Calculated properties

Q: What does CCSD(T)//ωB97X-D3(BJ) give for the gas-phase DEA reaction e⁻ + PtCl → Pt + Cl⁻ (remark: not checked against measurements; a ground state's spin is unsure)?
A: The thermochemical threshold energy at 0 K is -0.27 eV.

Q: What does r2SCAN-D4//ωB97X-D3(BJ) give for dissociative electron attachment to gas-phase NH2 yielding H⁻ and NH (remark: not checked against measurements)?
A: The thermochemical threshold energy at 0 K is 3.28 eV.

Task: estimate the B2GP-PLYP-D3(BJ)//ωB97X-D3(BJ) result for the electron-induced dipolar dissociation of gaseous BrF2 into F⁻ and BrF⁺ (remark: not checked against measurements).
Answer: thermochemical threshold energy at 0 K 9.51 eV

Task: estimate the B2GP-PLYP-D3(BJ)//ωB97X-D3(BJ) result for the gas-phase dissociative electron attachment e⁻ + Ni(OH)(acac) → Ni(OH) + acac⁻ (acac: acetylacetonato) (remark: not checked against measurements; spin-contaminated; an electronic state is unsure).
Answer: thermochemical threshold energy at 0 K 1.89 eV

Task: estimate the B2GP-PLYP-D3(BJ)//ωB97X-D3(BJ) result for the gas-phase dissociative ionization e⁻ + TaF2Cl3 → TaFCl3⁺ + F + 2 e⁻ (remark: not checked against measurements).
Answer: thermochemical threshold energy at 0 K 12.76 eV

Task: estimate the r2SCAN-D4//ωB97X-D3(BJ) result for the gas-phase dissociative electron attachment e⁻ + Mo(EtCp)(NO) → Mo(NO) + EtCp⁻ (remark: not checked against measurements; a ground state's spin is unsure).
Answer: thermochemical threshold energy at 0 K 1.82 eV

Q: What does ωB97M-V//ωB97X-D3(BJ) give for the electron-attachment-induced fragmentation of vapor-phase GeH2Cl2 into GeHCl2⁻ and neutral H (remark: not checked against measurements)?
A: The thermochemical threshold energy at 0 K is 0.33 eV.

Q: What does r2SCAN-D4//ωB97X-D3(BJ) give for dissociative electron attachment to gas-phase Si2F6 yielding F⁻ and SiF3SiF2 (parent molecule: hexafluorodisilane) (remark: not checked against measurements)?
A: The thermochemical threshold energy at 0 K is 3.39 eV.

Q: What does r2SCAN-D4//ωB97X-D3(BJ) give for the gas-phase dissociative electron attachment e⁻ + TiCpCl3 → TiCpCl2⁻ + Cl (remark: not checked against measurements)?
A: The thermochemical threshold energy at 0 K is 2.50 eV.

Q: What does PBE0-D3(BJ)//ωB97X-D3(BJ) give for the electron-induced dipolar dissociation of gaseous SiF2ClI into F⁻ and SiFClI⁺ (remark: not checked against measurements)?
A: The thermochemical threshold energy at 0 K is 11.02 eV.

Task: estimate the ωB97M-V//ωB97X-D3(BJ) result for the gas-phase ion-pair formation e⁻ + HfMeCl → HfCl⁺ + CH3⁻ + e⁻ (remark: not checked against measurements; spin-contaminated).
Answer: thermochemical threshold energy at 0 K 10.00 eV

Q: What does PBE0-D3(BJ)//ωB97X-D3(BJ) give for the WH2F2 + F⁺ + 2e⁻ channel in the electron ionization of gas-phase WH2F3 (remark: not checked against measurements; a ground state's spin is unsure)?
A: The thermochemical threshold energy at 0 K is 22.11 eV.

Task: estimate the r2SCAN-D4//ωB97X-D3(BJ) result for the gas-phase dissociative ionization e⁻ + Ta(NtBu)(NEtMe)2 → Ta(NEtMe)2⁺ (rearranged) + NtBu + 2 e⁻ (remark: not checked against measurements; a ground state's spin is unsure).
Answer: thermochemical threshold energy at 0 K 11.18 eV

Task: estimate the B2GP-PLYP-D3(BJ)//ωB97X-D3(BJ) result for the gas-phase dissociative electron attachment e⁻ + LaS → La + S⁻ (remark: not checked against measurements; includes a large, rough spin-orbit shift; spin-contaminated; an atom's spin-orbit lowering may be too small).
Answer: thermochemical threshold energy at 0 K 3.89 eV

Task: estimate the PBE0-D3(BJ)//ωB97X-D3(BJ) result for the gas-phase dissociative electron attachment e⁻ + BMe2(OH2) → BMe2⁻ + H2O (remark: not checked against measurements).
Answer: thermochemical threshold energy at 0 K 0.34 eV

Q: What does PBE0-D3(BJ)//ωB97X-D3(BJ) give for the SiF(SH) + F⁺ + 2e⁻ channel in the electron ionization of gas-phase SiF2(SH) (remark: not checked against measurements)?
A: The thermochemical threshold energy at 0 K is 22.06 eV.

Q: What does PBE0-D3(BJ)//ωB97X-D3(BJ) give for the gas-phase dissociative ionization e⁻ + Nb(NMe2)5 → Nb(NMe2)4 + NMe2⁺ + 2 e⁻ (remark: not checked against measurements; a ground state's spin is unsure; the ion is taken intact, though it has a lower isomer)?
A: The thermochemical threshold energy at 0 K is 10.67 eV.

Q: What does ωB97M-V//ωB97X-D3(BJ) give for the fragmentation of gas-phase CF3CH=CHCF3 into neutral CF3CHCHCF2 and the atomic fluorine anion upon electron capture (parent molecule: (E)-1,1,1,4,4,4-hexafluoro-2-butene) (remark: not checked against measurements)?
A: The thermochemical threshold energy at 0 K is 1.46 eV.

Task: estimate the PBE0-D3(BJ)//ωB97X-D3(BJ) result for the electron-attachment-induced fragmentation of vapor-phase CHF2Cl into CF2Cl⁻ and neutral H (remark: not checked against measurements).
Answer: thermochemical threshold energy at 0 K 2.31 eV

Task: estimate the B2GP-PLYP-D3(BJ)//ωB97X-D3(BJ) result for NH2⁻ formation from gaseous AlCl(NH2)2 by electron-induced ion-pair dissociation, leaving AlCl(NH2)⁺ (remark: not checked against measurements).
Answer: thermochemical threshold energy at 0 K 11.16 eV

Task: estimate the CCSD(T)//ωB97X-D3(BJ) result for the gas-phase EI fragmentation pathway Rh(NH2)3 + e⁻ → [Rh(NH2)2]⁺ + NH2 + 2e⁻ (remark: not checked against measurements; a ground state's spin is unsure).
Answer: thermochemical threshold energy at 0 K 10.76 eV

Task: estimate the B2GP-PLYP-D3(BJ)//ωB97X-D3(BJ) result for the RuH3⁺ (rearranged) + H + 2e⁻ channel in the electron ionization of gas-phase RuH4 (remark: not checked against measurements).
Answer: thermochemical threshold energy at 0 K 10.67 eV

Task: estimate the PBE0-D3(BJ)//ωB97X-D3(BJ) result for the gas-phase dissociative ionization e⁻ + FeCl2(CO) → FeCl(CO)⁺ + Cl + 2 e⁻ (remark: not checked against measurements).
Answer: thermochemical threshold energy at 0 K 11.73 eV

Q: What does ωB97M-V//ωB97X-D3(BJ) give for the gas-phase dissociative electron attachment e⁻ + GaMe3(AsH3) → GaMe3⁻ + AsH3 (remark: not checked against measurements)?
A: The thermochemical threshold energy at 0 K is 0.40 eV.